DFT results

| crystal | system | theory | remark | intrinsic E_c from the steepest slope of the path (forward) [MV/cm] | homogeneous-switching coercive field from the path's steepest slope, backward [MV/cm] |
|---|---|---|---|---|---|
| HfO2, polar orthorhombic phase (Pca21) | +3% biaxially strained (111) film, homogeneous polarization reversal by polar/spacer layer interchange | DFT-LDA | the same calculation in r2SCAN+rVV10 missed its lab check; real films switch at far lower fields | 16.8 | 16.8 |